Simulation summary

CoPtRhCuAl$_8$ (Cmmm, no. 65) | PET-OMat-S (machine-learned potential) (remark: doubtful: the cell and its end members may not have kept one structure) | energy of mixing from CoRh2CuAl8 and CoPt2CuAl8 in the Cmmm structure: 3.614 meV/atom